Simulation summary

Q: What does GGA-PBEsol give for Hf6AlAs2 [P-62m] (remark: without LO-TO splitting)?
A: The highest-frequency Γ mode without LO–TO splitting is 445 cm-1.

Task: estimate the BEEF-vdW result for the (001) surface of NiCu3 [Pmmn] (17.2 Å film).
Answer: density of states N(E) averaged over approximately EF ± 0.2 eV 0.427 states/eV per atom

Task: estimate the AM05 result for the (100) surface of Mn3Ni [I4/mmm] (3.5 Å film).
Answer: γ_surf 3.60 J m-2

Q: What does HSE give for the (010) surface of CdZn₄Se₂Te₃ [Cm, No. 8] (8.5 Å thick film)?
A: The CBM depth below vacuum is 3.41 eV.